Simulation summary

formula, symmetry, case, theory, isotropic average of the lattice thermal conductivity κl at 300 K from MLP-based BTE calculations [W/m-K], "largest principal value of the lattice thermal conductivity tensor at 300 K (machine learning interatomic potential, phonon BTE) [W/m-K]", "MLIP-BTE phonon thermal conductivity at 300 K, minimised over all directions [W/m-K]", "ratio of κL along the most conductive direction to that along the least conductive at 300 K (Boltzmann transport, ML interatomic potential)", "mean phonon thermal conductivity κph at 300 K for isotopically pure material (Boltzmann transport, machine-learned force field) [W/m-K]", average fractional linewidth Γ/ω at T = 300 K from the phonon BTE with an ML potential [%]
RuBeSi, P3212, temperature: 300, "Boltzmann equation in PET-MAD, on a structure that the potential relaxed and DFT didn't", 16.56, 17.48, 16.11, 1.08, 17.33, 0.82